We ran DFT (r2SCAN) on a Ga atom (bonded to 4 O; to 5 O without the defect; 3.41 Å from the defect) at interstitial H (charge -1; as H on metal; nearest metals Zn at 1.6 Å, Zn at 1.8 Å, Ga at 2.8 Å, Ga at 2.9 Å and Ga at 3.1 Å) in amorphous Ga-Zn-O with Ga:Zn = 1:2 (remark: such values missed their lab check; a learned potential made the glass; usually not the lowest form at this charge) and found that its ⁷¹Ga quadrupole coupling constant (C_Q) is -12.5 MHz and its quadrupolar asymmetry parameter η<sub>Q</sub> is 0.68.
When a Ga atom (bonded to 4 O at 1.83 to 1.98 Å) in amorphous InGaZnO<sub>4</sub> quenched at 3 K/ps (pristine, quenched model 3) is calculated with r2SCAN with semicore states (remark: such values missed their lab check; a learned potential made the glass), the ⁷¹Ga quadrupole coupling constant (C_Q) is 23.8 MHz.
When a Ga atom (bonded to 5 O; 3.75 Å from the defect) at an O vacancy (charge 0; the missing O was bonded to 3 Ga; nearest metals Ga at 1.3 Å, Ga at 1.7 Å, Ga at 3.0 Å, Ga at 3.2 Å and Ga at 3.3 Å) in amorphous Ga<sub>2</sub>O<sub>3</sub> (a-Ga<sub>2</sub>O<sub>3</sub>) is calculated with HSE06 on r2SCAN geometries (remark: such values missed their lab check; a learned potential made the glass; includes a lasting rearrangement of the glass), the ⁷¹Ga quadrupole coupling constant (C_Q) is -17.9 MHz.
When a Ga atom (with a share of the trapped electrons; neighbours O at 1.84, 1.93 and 1.99 Å; nearest metal Ga at 2.61 Å; 1.45 Å from the defect) at an O vacancy (charge 0; the missing O was bonded to 3 Ga; nearest metals Ga at 1.4 Å, Ga at 1.6 Å, Ga at 2.3 Å, Ga at 3.4 Å and Zn at 3.4 Å) in amorphous Ga-Zn oxide (Ga:Zn = 2:1) is calculated with DFT (r2SCAN) (remark: such values missed their lab check; a learned potential made the glass), the ⁷¹Ga quadrupole coupling constant (C_Q) is -25.7 MHz and the quadrupolar asymmetry parameter η<sub>Q</sub> is 0.74.
When a Ga atom (bonded to 4 O; 3.66 Å from the defect) at interstitial H (charge -1; as H on metal; nearest metals Zn at 1.6 Å, Ga at 2.2 Å, Ga at 2.4 Å, Ga at 2.9 Å and Ga at 3.0 Å) in amorphous Ga-Zn oxide (Ga:Zn = 1:1) is calculated with HSE06 on r2SCAN geometries (remark: such values missed their lab check; a learned potential made the glass; usually not the lowest form at this charge), the ⁷¹Ga quadrupole coupling constant (C_Q) is -21.6 MHz.
When a Ga atom (bonded to 5 O; 3.91 Å from the defect) at an O vacancy holding one H (charge +1; as H on metal; the missing O was bonded to 2 In and 1 Zn; nearest metals In at 1.8 Å, Zn at 1.9 Å, In at 2.1 Å, In at 3.3 Å and Zn at 3.4 Å) in amorphous 3:1:1 indium-gallium-zinc oxide is calculated with DFT (r2SCAN) (remark: such values missed their lab check; a learned potential made the glass; includes a lasting rearrangement of the glass), the ⁷¹Ga quadrupole coupling constant (C_Q) is 17.9 MHz and the quadrupolar asymmetry parameter η<sub>Q</sub> is 0.59.
When a Ga atom (bonded to 4 O; 3.18 Å from the defect) at interstitial H (charge +1; as a hydroxyl; nearest metals Ga at 2.3 Å, Zn at 2.4 Å, Ga at 2.5 Å, Zn at 2.7 Å and Ga at 2.9 Å) in amorphous 1:2:1 indium-gallium-zinc oxide is calculated with DFT (r2SCAN) (remark: such values missed their lab check; a learned potential made the glass), the ⁷¹Ga quadrupole coupling constant (C_Q) is -24.6 MHz and the quadrupolar asymmetry parameter η<sub>Q</sub> is 0.35.
We ran LAK on r2SCAN geometries on a Ga atom (bonded to 4 O; 3.85 Å from the defect) at an O vacancy holding one H (charge +1; as H on metal; the missing O was bonded to 3 Ga; nearest metals Ga at 1.8 Å, Ga at 1.8 Å, Ga at 2.2 Å, Ga at 3.5 Å and Ga at 3.9 Å) in amorphous In-Ga-O with In:Ga = 1:5 (remark: such values missed their lab check; a learned potential made the glass) and found that its ⁷¹Ga quadrupole coupling constant (C_Q) is -10.4 MHz.